First-principles data

formula & symmetry & case & method & remark & result \\
\hline
CH₂C(C)CH₂ on the (101̄1) surface of ruthenium & - & - & rev-vdW-DF2 & this method missed its lab check & formation energy ΔEf with respect to gaseous CH₄ and H₂ 2.68 eV \\
CH2C(CH)N adsorbed on Si-terminated CoSi2(111) & - & - & rev-vdW-DF2 & this method missed its lab check & reaction energy to form it from the gases CH₄, NH₃ and H₂ 3.46 eV \\
CH₂CH surface species on an MoSi₂(112) slab (tetragonal, Si-terminated) & - & - & rev-vdW-DF2 & this method missed its lab check & formation energy ΔEf with respect to gaseous CH₄ and H₂ 1.75 eV \\
atomic N adsorbed on Rh(111) precovered with 11.9 F per nm² & - & 1.01 nm² cell & rev-vdW-DF2 & this method missed its lab check on clean surfaces & formation energy ΔEf with respect to gaseous NH₃ and H₂ 1.20 eV; change in adsorption energy relative to the clean surface (positive = weaker binding) 0.85 eV \\
NHCHCHN adsorbed on the Al/Ni termination of NiAl(110) & - & - & RPBE//rev-vdW-DF2 & the same calculation in rev-vdW-DF2 missed its lab check & reaction energy to form it from the gases NH₃, CH₄ and H₂ 3.93 eV \\
amorphous In₂O₃ containing an O_i defect & - & at a site where it rests at charge 0 as a peroxide ion, with O bonded to In at 2.15 Å, In at 2.40 Å, and O bonded to In at 2.20 Å, In at 2.23 Å, In at 2.26 Å, Fermi level at the conduction band minimum, against ½O2 & HISS & a learned potential made the glass; not checked against measurements, and a related check on crystals missed; a single hole may be bound too weakly; one site in one model & E^f (q = -1) 0.73 eV \\
hexagonal C1 Mo1 & P6̄m2 & neutral carbon vacancy defect & r2SCAN meta-GGA & not checked against measurements & formation energy with μC = μC(diamond) 2.10 eV \\
F_i defect in amorphous In-Zn oxide, cation ratio In:Zn = 1:1 & - & at a site where it rests at charge -1 as a fluoride ion, with F bonded to Zn at 2.18 Å, In at 2.22 Å, In at 2.36 Å, In at 2.46 Å, Fermi level at the conduction band minimum, against ½F2 & HSE06 (relaxed in HSE06) & a learned potential made the glass; not checked against measurements; one site in one model & E^f (q = -1) -3.19 eV \\
F_O defect in amorphous InGaZnO₄ with a low mass density of 5.53 g cm⁻³ & - & O site originally coordinated by Ga (1.90 Å) and three In (2.25, 2.25, 2.32 Å), EF at the CBM, referenced to ½F₂ and ½O₂ & HSE06 hybrid DFT & a learned potential made the glass; not checked against measurements; one site in one model & E^f (q = +1) -1.14 eV \\
vacant O site in amorphous In–Ga–Zn oxide (In:Ga:Zn = 2:1:1) & - & mean over sites, EF = E_CBM, vs. ½O₂ & HSE06 (relaxed in HSE06) & a learned potential made the glass; not checked against measurements & E^f (q = +2) 3.00 eV \\
MoH₂ on the (321) surface of molybdenum & - & - & optB88-vdW//rev-vdW-DF2 & the same calculation in rev-vdW-DF2 missed its lab check & formation energy from bulk Mo and gaseous H₂ -0.77 eV \\
O adatom on Si-terminated NbSi₂(101̄2) & - & - & RPBE//rev-vdW-DF2 & the same calculation in rev-vdW-DF2 missed its lab check; the surface itself rearranges & formation energy ΔEf with respect to gaseous H₂O and H₂ -0.98 eV \\
CH2C(C)CH adsorbed on N-terminated ε-TaN(10-11) & - & - & rev-vdW-DF2 & this method missed its lab check & formation energy ΔEf with respect to gaseous CH₄ and H₂ 3.97 eV \\
substitutional Cl on the O site in amorphous Ga-Zn-O (Ga:Zn = 2:1) & - & on a threefold O site with Ga (1.84, 1.88 Å) and Zn (1.96 Å) neighbors in the defect-free host, Fermi energy at the conduction band edge, with respect to ½Cl₂ and ½O₂ & HSE06 hybrid DFT & a learned potential made the glass; not checked against measurements; one site in one model; includes a lasting rearrangement of the glass & E^f (q = -1) 2.91 eV \\
CH₂CNCH on the (111) surface of iridium & - & - & RPBE//rev-vdW-DF2 & the same calculation in rev-vdW-DF2 missed its lab check & reaction energy to form it from the gases CH₄, NH₃ and H₂ 4.92 eV \\
cyclo[CCHCHCHCHCH] adsorbed on Co(0001) & - & - & r²SCAN+rVV10//rev-vdW-DF2 & the same calculation in rev-vdW-DF2 missed its lab check & formation energy ΔEf with respect to gaseous CH₄ and H₂ 6.74 eV \\